Computed values

r²SCAN+rVV10 run on Cd8S3Se5 [P3m1] finished: computed widest gap in the density of states around E_F = 1.140 eV, computed gap between the highest occupied and lowest unoccupied levels = 1.140 eV
r²SCAN run on In2Ga2P3Sb [P1], Si_{Ga} defect (site 2 of 2), 1 in 8 finished: computed widest gap in the density of states around E_F = 0.263 eV, computed gap between the highest occupied and lowest unoccupied levels = 0.000 eV